Simulation summary

amorphous InGaZnO₄ with an O vacancy, quenched at a rate of 3 K/ps (averaged across samples, EF at the CBM, relative to half the O₂ energy) was studied in DFT-HSE06 (remark: a learned potential made the glass; not checked against measurements), where its lowest formation energy plus long-range migration barrier (charge +2) equals 3.79 eV.